Computed values

Compound; System; Theory; Remark; Adsorption energy before reaction (negative if bound) [eV]
α-cristobalite SiO2(101) with a single-silanol density of 4.9 nm⁻²; "reaction O-GaMe2* + H → O-GaMe(CH2)* + H2 (hydrogen abstraction by a radical; following O-H* + GaMe3 → O-GaMe2* + CH4; the grafted Ga is bonded to one O and one OH of the surface), simulation box cross-sectional area: 1.63 nm2"; RPBE//r2SCAN+rVV10; "not checked against measurements; no other adsorption site was searched"; 0.04